crystal & symmetry & system & method & remark & result \\
\hline
Si (elemental silicon) & - & Zn-Sb pair (Zn$_{Si}$–Sb$_{Si}$), charge 0, spin 1/2, about Cs symmetry, nucleus: Si with 4 Si at 2.36 to 2.37 Å, 2.36 Å from the atom with the most spin, mean of 2 alike & HSE06 & probably depends on the cell's size & Voronoi spin population of the atom 0.036 electrons; integrated s spin density inside the atomic PAW sphere 0.001 electrons; atomic p spin population ρ$_{p}$ (PAW sphere) 0.013 electrons; d-projected spin magnetization within the atom's PAW sphere 0.003 electrons \\
beta-trisilicon tetranitride & - & N-on-Si antisite, charge -2, spin 1/2, about C1 symmetry, nucleus: Si with 4 N at 1.72 to 1.77 Å, 2.8 Å from the atom with the most spin & HSE06 & - & Voronoi spin population of the atom 0.015 electrons; integrated s spin density inside the atomic PAW sphere 0.001 electrons; atomic p spin population ρ$_{p}$ (PAW sphere) 0.004 electrons; d-projected spin magnetization within the atom's PAW sphere 0.005 electrons \\
InP (indium(III) phosphide) & - & P-site O, charge 0, spin 1/2, about Td symmetry, nucleus: P with 4 In at 2.55 to 2.58 Å, 4.09 Å from the atom with the most spin, mean of 12 alike & HSE06 & - & Voronoi spin population of the atom 0.022 electrons; integrated s spin density inside the atomic PAW sphere 0.003 electrons; atomic p spin population ρ$_{p}$ (PAW sphere) 0.009 electrons; d-projected spin magnetization within the atom's PAW sphere 0.001 electrons \\
3C-SiC & F-43m & B on C's site, 3C polytype, charge +1, spin 1, about C3v symmetry, nucleus: C with 4 Si at 1.86 to 1.89 Å, 3.17 Å from the atom with the most spin, mean of 3 alike & r2SCAN on HSE06 geometries & the ground state is unsure & Voronoi spin population of the atom 0.029 electrons \\
monoclinic HfO2 & P21/c & F on O's site next to F on O's site, charge -1, spin 1/2, on the O site with 3 Hf at a mean 2.08 Å and the O site with 3 Hf at a mean 2.08 Å, about C1 symmetry, nucleus: Hf with 7 O at 2.07 to 2.24 Å, 3.34 Å from the atom with the most spin & r2SCAN on HSE06 geometries & - & Voronoi spin population of the atom 0.053 electrons \\
α-quartz silicon dioxide & - & Si-site Sc, charge +1, spin 1, about C1 symmetry, nucleus: Si with 4 O at 1.59 to 1.67 Å, 3.96 Å from the atom with the most spin & PBEsol on HSE06 geometries & a lower, rearranged state exists & Voronoi spin population of the atom -0.006 electrons \\
Si2N2O & Cmc21 & vacancy of Si, charge -1, spin 1/2, about C1 symmetry, nucleus: Si with 1 O at 1.63 Å and 3 N at 1.71 to 1.74 Å, 1.71 Å from the atom with the most spin, the lower in isotropic coupling's size of 2 such & DD-PBE0 on HSE06 geometries & this charge is never the stable one & Voronoi spin population of the atom 0.009 electrons \\
zinc-blende SiGe & F-43m & P on Ge's site next to a vacancy of Si, an ordered alloy, charge 0, spin 1/2, about Cs symmetry, nucleus: Si with 4 Ge at 2.39 to 2.41 Å, 2.4 Å from the atom with the most spin, mean of 2 alike & HSE06 & - & Voronoi spin population of the atom 0.044 electrons; integrated s spin density inside the atomic PAW sphere 0.001 electrons; atomic p spin population ρ$_{p}$ (PAW sphere) 0.009 electrons; d-projected spin magnetization within the atom's PAW sphere 0.004 electrons \\